First-principles data

Calculations on the complex formed by substitutional As on the N site and substitutional B on the Ga site in wurtzite GaN (space group P63mc) (charge +1, spin 1/2, about Cs symmetry, nucleus: N with 1 B at 1.57 Å and 3 Ga at 2.01 to 2.06 Å, 2.87 Å from the atom with the most spin, mean of 3 alike) with r²SCAN on HSE06 geometries (remark: in a test radical the isotropic part was over 25% off the all-electron value) yield a ¹⁴N isotropic hyperfine coupling constant of 13.7 MHz and a ¹⁴N dipolar HFCC A_dip (A∥ = A_iso + 2A_dip) of 4.58 MHz.